Simulation summary

Task: estimate the PBEsol result for Ba-site Ca (Ca_{Ba}) (site 1 of 2) in four-layer hexagonal barium ruthenate (1 in 8).
Answer: substitution energy 0.78 eV

Q: What does r²SCAN+rVV10 give for Mn-site Zr (Zr_{Mn}) (next to 4 Co and 4 Mn) in AlCoMn2 (F-43m, No. 216) (1 in 16) (remark: doubtful: it includes the strain energy of another functional's geometry)?
A: The substitution energy is -0.17 eV.

Q: What does HSE06 give for Si-site Cr (Cr_{Si}) in Si2CN4 (Pc, No. 7) (1 in 8)?
A: The substitution energy is 3.11 eV.

Task: estimate the r2SCAN result for Si-site Sb (Sb_{Si}) in alpha-Ti3C2Si (1 in 8).
Answer: substitution energy 0.39 eV

Q: What does HSE06 give for Ru-site Cu (Cu_{Ru}) in IrRu3 (P63/mmc, No. 194) (1 in 18)?
A: The substitution energy is 1.06 eV.

Q: What does BEEF-vdW give for Ge substituting for Sn (site 1 of 3) in Ba2CuZn3Sn4 (C222) (1 in 12) (remark: doubtful: it includes the strain energy of another functional's geometry)?
A: The substitution energy is 0.21 eV.

Task: estimate the optB86b-vdW result for Cd substituting for Ta (site 2 of 2) in 6R-TaS2 (R3m) (1 in 8) (remark: doubtful: it includes the strain energy of another functional's geometry).
Answer: substitution energy 4.10 eV

Task: estimate the GAM result for Co-site Ni (Ni_{Co}) in CoInSb (F-43m, No. 216) (1 in 8).
Answer: substitution energy -0.78 eV